First-principles data

Crystal	Symmetry	System	Functional	Remark	Result
GaSb5Te9	P3m1	-	rVV10	-	frequency of the lowest Γ-point optical mode (negative values denote imaginary frequencies) -27.12 1/cm
SrZn5P4	P-3m1	-	SOGGA	-	average DOS within approximately ±0.2 eV of the Fermi level 0.121 states/eV per atom
Sr2AlTaO6	P4/mmm	P4/mmm order with 33% unlike pairs	DD-RSH-CAM	-	E_onset (α = 10 μm⁻¹) 6.093 eV; reflectance at 589 nm 10.06 %; index of refraction n for 589 nm light 1.929; k at 589 nm 0.000; index of refraction n for 193 nm light 2.377; k at 193 nm 0.265
C₄H₆N₄O₃S₂	P-1	-	r2SCAN+D3(BJ)	-	longest O bond length in the first coordination shell 1.436 Å
C3 F6	P-1	under an applied pressure of 2 GPa	r2SCAN+D3(BJ)	-	unit-cell parameter a 5.645 Å; lattice parameter b 5.946 Å; lattice constant c 6.153 Å; density ρ 2.531 g/cc; mean nearest-neighbour distance 1.325 Å; distance from fluorine to the closest atom in its first coordination shell 1.301 Å
P1 Pt3 Sr4	Pmm2	-	rMS-RPBEl	-	average volume per atom 27.8 A^3/atom
B3 K1 S5	P1	-	BLYP+D3(BJ)	-	electron effective mass 1.17 m0
WMo2	P-1	at 15 GPa	WC	-	average DOS within approximately ±0.2 eV of the Fermi level 0.565 states/eV per atom
Nb7 Pb1	I4/mmm	-	r²SCAN	-	average DOS within approximately ±0.2 eV of the Fermi level 1.127 states/eV per atom
Ag1 Cu1 Rb2 Te2	P-6m2	-	SevenNet-0 (machine-learned potential)	-	polycrystalline shear modulus in the Voigt-Reuss-Hill approximation 11.07 GPa; Young's modulus E in the Hill approximation 28.51 GPa; elastic constant C11 63.23 GPa; elastic constant C12 37.18 GPa; elastic constant C13 5.64 GPa; elastic constant C33 21.92 GPa
Cd3 S4 Zn1	R-3m	-	GGA-PBEsol	doubtful: the gap is so narrow that the bands may be crossed or inverted	calculated band gap E_g 0.04 eV
C1 Li1 N1	Pnma	-	GGA-PBEsol	doubtful	m_h* (harmonic average over directions) 6.197 m0
Li1 Lu1 S2	R-3m	under biaxial strain of -4.5% in the (0001) plane	r²SCAN	-	average volume per atom 18.1 A^3/atom
Pt1 Zn8	I4/mmm	-	PET-OMAD-S (machine-learned potential)	without LO-TO splitting	highest Γ-point phonon frequency 190 1/cm
Cd4 Hf1 Sc3	P4/mmm	-	r²SCAN	-	E_f -0.24 eV per atom
Ag9 Cu3 Sn4	Pm	under biaxial strain of -4.5% in the (010) plane	SevenNet-0 (machine-learned potential)	-	strain energy per atom 18.09 meV/atom; mean in-plane stress (negative in compression) -4.185 GPa